First-principles data

[DFT (r2SCAN)] RhCa2F8 [No. 12], (001) surface, 4.2 Å slab: surface energy = 0.37 J/m2